DFT results

With RPBE, we obtain for a single Ni adatom at an A step (with a square microfacet) of Ag(111) (remark: the same calculation in r2SCAN+rVV10 missed its lab check on barriers; functionals disagree on its spin) an activation energy for adatom hopping on the upper terrace of 0.062 eV, an energy barrier for hops parallel to the step, at its lower edge of 0.440 eV, an interlayer hopping barrier Ea, upper step edge → lower terrace of 0.479 eV, a saddle-point energy for hopping down the step relative to the terrace-diffusion saddle point of 0.394 eV, a step-edge exchange barrier for downward transport, referenced to the adatom at the upper edge of 0.139 eV and a ΔEES for the exchange mechanism, ETS(descent) − ETS(terrace) of 0.055 eV.
Calculations on an O atom (neighbours Zn at 1.91 Å (which has 4 O), In at 2.11 Å (5 O), In at 2.14 Å (6 O), Zn at 2.26 Å (5 O)) in amorphous In-Ga-Zn oxide (In:Ga:Zn = 4:2:3) (defect-free, quenched sample 5, 1 eV broadening, energy scale calibrated to ZnO's measured peak) with r²SCAN with a full core hole (remark: such values missed their lab check; a learned potential made the glass) yield an O K-edge absorption onset at a cross section of 0.25 Mb of 531.58 eV, an O K-edge XAS centroid (528–548 eV) of 538.60 eV, an energy of the 1st of 2 peaks in the oxygen K-edge X-ray absorption spectrum of 534.3 eV and an O K-edge absorption peak energy (2nd of 2 peaks) of 540.3 eV.
Calculations on C54 TiSi2 with Mg substituted on Ti sites at the (113) twin boundary (one solute atom per 0.72 nm², with a the shortest axis and c the longest) with RPBE (remark: not checked against measurements) yield a segregation energy at the most stable site, relative to a substitutional site in bulk TiSi2 (negative = favorable segregation) of -1.24 eV.
With RPBE, we obtain for cubic cobalt aluminide (CoAl) (space group Pm-3m) (in shear on (123) along [-1-11], other stresses relaxed) a true (Cauchy) shear stress when sheared by 1.4% of 1.13 GPa, a true (Cauchy) shear stress when sheared by 3.5% of 2.62 GPa, a true (Cauchy) shear stress when sheared by 7% of 4.77 GPa, a true (Cauchy) shear stress when sheared by 10.5% of 6.61 GPa, a true (Cauchy) shear stress when sheared by 14% of 8.17 GPa and a true (Cauchy) shear stress when sheared by 17.5% of 9.25 GPa.